Calculated properties

## Na<sub>2</sub>BaThF<sub>8</sub> in C2
r2SCAN results
m<sub>e</sub>* (DOS): 0.70 m0
effective density of states at the conduction band edge at room temperature: 1.5e+19 cm⁻³
spacing of the two lowest CBs: 0.18 eV
effective mass of holes: 14 m0
effective hole mass for density of states calculations: 12 m0
effective density of states for holes at room temperature: 1e+21 cm⁻³

## RbCd<sub>4</sub>AsP<sub>2</sub> in R-3m
r2SCAN+rVV10 results
average volume per atom: 25.5 Å³ per atom

## CaNiCu2 in R-3m
r2SCAN results
400–700 nm absorption cross section per volume of a sphere in water in the small-particle limit: 20 μm²/μm³
700–1350 nm absorption cross section per volume of a sphere in water in the small-particle limit: 5.8 μm²/μm³

## Y<sub>2</sub>InAl<sub>2</sub> in P4/mbm
r2SCAN results
DOS at the Fermi level: 0.55 per eV per atom

## NiGeAsO6 in P-31c
r2SCAN+U results
orbital-resolved DOS at E<sub>F</sub> for Ni 3d (eV⁻¹ per Ni atom): 0.23
orbital-resolved DOS at E<sub>F</sub> for Ge 4s (eV⁻¹ per Ge atom): 0.00
orbital-resolved DOS at E<sub>F</sub> for Ge 4p (eV⁻¹ per Ge atom): 0.005
orbital-resolved DOS at E<sub>F</sub> for As 4s (eV⁻¹ per As atom): 0.00
orbital-resolved DOS at E<sub>F</sub> for As 4p (eV⁻¹ per As atom): 0.003
orbital-resolved DOS at E<sub>F</sub> for O 2p (eV⁻¹ per O atom): 0.41

## Cs2ReBrCl5 in I4mm
r2SCAN+rVV10 results
absolute local spin moment on Re including SOC: 1.79 μB

## Ba<sub>4</sub>Au<sub>3</sub>Br in Cmmm
r2SCAN results
mean Bader effective charge Q<sub>B</sub> of Ba: 1.28 e
mean Bader effective charge Q<sub>B</sub> of Au: -1.40 e
mean Bader effective charge Q<sub>B</sub> of Br: -0.91 e

## Ta12Sn3Sb in Pmmm
r2SCAN results
CIELAB lightness: 79
redness (a*): 0.00
CIELAB b*: 3
chroma (C*<sub>ab</sub>): 3

## CuBr in Fm-3m
r2SCAN results
r²SCAN bandgap excluding SOC: 0.63 eV
experimental value: CuBr (F-43m): band gap 3.08 eV (direct)

## CeRhH in Cmc2<sub>1</sub>
r2SCAN results
net spin moment: 0.26 μB/atom

## Ti2TaPtN in P4/mmm
r2SCAN results
ω<sub>p</sub>: 3.64 eV
root mean square (RMS) electron velocity on the Fermi surface: 3.62 ×10⁵ m/s
λ × ρ<sub>0</sub>: 15.3 ×10⁻¹⁶ Ω m²
smallest intraband plasma frequency: 3.54 eV
highest plasma frequency ω<sub>p</sub> in any direction: 3.85 eV
ρ<sub>0λ</sub> along the best axis: 13.3 ×10⁻¹⁶ Ω m²

## CsRb(BH<sub>4</sub>)<sub>2</sub> in R-3m
HSE06 results
calculated minimum direct band gap: 7.01 eV
bandgap calculated with spin–orbit coupling (SOC): 6.87 eV

## KBOF<sub>2</sub> in P2<sub>1</sub>/c
r2SCAN results
average electron effective mass: 0.61 m0

## Zr2N2Se in P63/mmc
r2SCAN results
single-crystal elastic constant C11: 264 GPa
single-crystal elastic constant C12: 135 GPa
single-crystal elastic constant C13: 95.1 GPa
single-crystal elastic constant C33: 263 GPa
single-crystal elastic constant C44: 81.9 GPa

## SrZnOS in Pca21
r2SCAN results
m<sub>e</sub>* along b: 0.26 m0
m<sub>e</sub>*[001]: 0.37 m0
effective mass of electrons along the crystallographic a axis: 0.39 m0

## Sc<sub>6</sub>Ga<sub>2</sub>CO in P4/mmm
r2SCAN results
minimum Sc–C interatomic distance: 2.20 angstrom
minimum Sc–O interatomic distance: 2.20 angstrom
minimum Sc–Ga interatomic distance: 3.08 angstrom